{"formula": "Ga-I", "case": "neutral single vacancy (V_Ga), 32-atom supercell, referenced to the pure elements", "xc": "DFT (PBE)", "remark": "doubtful", "E_form [eV]": 0.6}
{"formula": "S4SnV", "sg": "C2/m", "case": "two-dimensional (2D) nanosheet, 2-layer", "xc": "PBE+D3(BJ)", "vacuum work function [eV]": 6.0}
{"formula": "TiTaAl6", "sg": "Cmmm", "case": "neutral Al vacancy (site 3 of 3), 32-atom cell", "xc": "rSCAN", "DOS within ~0.4 eV of EF [states/eV per atom]": 0.398}
{"formula": "Al2NP (11-20) surface", "sg": "P3m1", "case": "5.2 Å thick", "xc": "revPBE", "remark": "doubtful: it includes the strain energy of another functional's geometry", "γ_surf [J/m2]": 0.6}
{"formula": "AsB6Ga", "sg": "C2", "case": "neutral As self-interstitial (As_i), 32-atom supercell, referenced to the pure elements", "xc": "PET-OMat-S (machine-learned potential)", "E_form [eV]": 1.7}
{"formula": "1T-HfSe2", "sg": "P-3m1", "case": "sheet, 2 layers", "xc": "PBE+D3(BJ)", "average nearest-neighbor distance [Å]": 2.669, "geometric thickness (center to center of the outermost atoms) [Å]": 9.275, "average interlayer spacing [Å]": 6.106}
{"formula": "ClY", "sg": "R-3m", "xc": "DFT (LDA)", "DOS within ~0.2 eV of EF [states/eV per atom]": 1.769, "average electron speed at the Fermi level [10⁵ m/s]": 0.839}
{"formula": "Al3As2Ga2P3", "sg": "Cm", "case": "neutral As-on-Al antisite defect (As_Al) (next to 4 P), 30-atom supercell", "xc": "PBE+D3(BJ)", "computed largest energy gap near the Fermi level [eV]": 0.550, "computed energy of the lowest unoccupied state relative to the highest occupied state [eV]": 0.550}
{"formula": "AlInO3", "sg": "R3m", "case": "neutral In vacancy (V_In), 35-atom supercell", "xc": "PBE+D3", "total magnetization of the cell [μ_B]": 3, "highest spin magnetic moment among all atomic sites [μ_B]": 0.438}
{"formula": "Si2GeSn", "sg": "P-6m2", "case": "Bi substituting for Sn, 1 in 8", "xc": "DFT (PBE)", "remark": "doubtful: it includes the strain energy of another functional's geometry", "substitution energy [eV]": 0.9}
{"formula": "hexagonal Gd2O3 (0001) surface", "case": "5.8 Å thick", "experiment": "bulk Gd2O3 (Ia-3): band gap 5.3 eV (approximate)", "xc": "DFT (PBEsol)", "computed bandgap [eV]": 2.9}
{"formula": "F2Ge", "sg": "P4_12_12", "experiment": "F2Ge (P212121): formation enthalpy -157.35 kcal/mol (298 K)", "xc": "DFT (PBEsol)", "enthalpy of formation [eV/atom]": -2.1}
{"formula": "GeSe", "case": "two-dimensional (2D) nanosheet", "xc": "DFT (PBE)", "ionisation energy [eV]": 4.6}
{"formula": "AlAs2Ga2N (100) surface", "sg": "I-4m2", "case": "5.6 Å thick", "xc": "DFT (PBEsol)", "average nearest-neighbor distance [Å]": 2.194, "geometric slab thickness excluding atomic radii [Å]": 4.577, "smallest interatomic separation [Å]": 1.928}
{"formula": "AlIn3Se4", "sg": "P1", "case": "two-dimensional (2D) nanosheet, 2-layer", "xc": "rVV10", "energy of cleavage [J/m2]": 0.4}
{"formula": "Sr2ZrTiO6", "sg": "I4/m", "xc": "DFT (PBEsol)", "enthalpy of formation [eV/atom]": -3.3}